Computed values

DFT (LDA) run on Ta10MoW in C2/m, no. 12 (remark: doubtful: it includes the strain energy of another functional's geometry) finished: enthalpy of mixing ΔH_mix from the P2/m end members Ta5Mo and Ta5W = -0.086 meV per atom